Formula	Case	Theory	Remark	Result
missing O atom near the interface of amorphous SiO2 with amorphous InGaZnO4, atomistic model 2	at a depth of 2.9 Å in amorphous SiO2 from interface 1, 2-fold coordinated by Si	r²SCAN	one site in one model; a metastable level in HSE06; the defect moves or rebonds away from this site; includes a wider rearrangement of the stack; the carrier is trapped on other atoms nearby; not converged with the cell's size; the same calculation in HSE06 missed its lab check	thermodynamic transition level ε(+1/0) relative to the valence band maximum of amorphous InGaZnO4 1.17 eV
near-interfacial V_O in an amorphous Al2O3/InGaZnO4 bilayer, both layers amorphous	at a depth of 5.1 Å in amorphous Al2O3 from interface 1, 4-fold coordinated by Al	TASK	one site in one model; one charge is only metastable; a nearby site is lower; a lower state of another sort isn't counted; a lower structure may be missing; the same calculation in HSE06 missed its lab check	thermodynamic transition level ε(+2/+1) relative to the valence band maximum of amorphous InGaZnO4 2.96 eV; thermodynamic transition level ε(+2/0) relative to the valence band maximum of amorphous InGaZnO4 2.86 eV